Simulation summary

| compound | symmetry | system | functional | remark | ionization potential [eV] |
|---|---|---|---|---|---|
| Cu2CdIn2Se5 | Cm | (010) surface, 4.1 Å film | HSE12 | - | 5.74 |
| monoclinic titanium dibromide | C2/m | freestanding sheet, 3 ML | r²SCAN+D3(BJ) | - | 4.47 |
| perovskite LuGaO3 (001) surface | - | t_film = 10.3 Å | HSE | - | 7.20 |
| CaHfO3 | R-3 | (10-11) surface, 9.1 Å film | HSE | - | 6.10 |
| cubic silver astatide (110) surface | F-43m | t_film = 11.7 Å | HLE17 | doubtful: the cells may differ in a second way, such as a distortion that only some of them made, so their differences needn't come from the stated change | 7.21 |
| orthorhombic ordered AlAs0.2Sb0.8 (100) surface | Imm2 | t_film = 6.4 Å | HSE12s+SOC | - | 5.39 |
| tetragonal silver antimony sulfide (100) surface | P4mm | t_film = 11.0 Å | MS2 | - | 4.86 |
| rhombohedral RbNaHg2Br6 (11-20) surface | R-3 | t_film = 3.6 Å | HSE | doubtful: the cells may differ in a second way, such as a distortion that only some of them made, so their differences needn't come from the stated change | 7.14 |
| beta1-potassium hexafluorouranate(IV) | - | (10-10) facet, t_film = 5.7 Å | HSE | - | 4.88 |
| monoclinic YFeF6 | C2/m | freestanding sheet, 2 ML | HISS | - | 11.60 |
| barite-type TlO4Cl (001) surface | - | t_film = 7.5 Å | TASK | - | 7.81 |
| Pb5SnSe6 | Amm2 | sheet, 1 layer | rSCAN | doubtful | 4.44 |
| monoclinic cadmium metagermanate (001) surface | C2/c | t_film = 5.3 Å | mBEEF | - | 6.44 |
| trigonal RbGaSbH (11-20) surface | P3m1 | t_film = 8.7 Å | N12 | - | 3.74 |
| monoclinic ordered In2S1.5Se1.5 (100) surface | C2 | t_film = 14.7 Å | r²SCAN | - | 6.15 |
| trigonal SrMnTeO6 (11-20) surface | P312 | t_film = 10.2 Å | r²SCAN+rVV10 | - | 6.21 |
| rhombohedral InSnBr3 (10-10) surface | R-3 | t_film = 8.9 Å | optPBE-vdW | - | 5.64 |
| Cd2HgTe3 | Imm2 | (010) surface, 13.8 Å film | HSE12 | - | 5.66 |
| rhombohedral B4PAs2Sb (11-20) surface | R3m | t_film = 8.5 Å | HSE | - | 5.43 |
| orthorhombic LiSnBr3 | Cmc21 | freestanding sheet, 2 ML | vdW-DF2 | - | 7.08 |
| hexagonal Y2CS (11-20) surface | P63/mmc | t_film = 5.5 Å | r²SCAN | - | 3.26 |
| InGa2P2Sb | Cm | (010) surface, 4.1 Å film | vdW-DF | - | 5.17 |
| rhombohedral tin diselenide | R-3m | freestanding sheet, 2 ML | DFT-LDA | - | 6.22 |
| GeI2 | P63mc | sheet, 4 layers | r²SCAN+rVV10 | - | 5.93 |